Simulation summary

| Crystal | Symmetry | Case | Method | BEEF-vdW energy relative to the lower-energy structure reported in its trial [meV per atom] |
|---|---|---|---|---|
| tetragonal SrO2 | No. 139 | compare: structure | BEEF-vdW against the same structure relaxed again | 35 |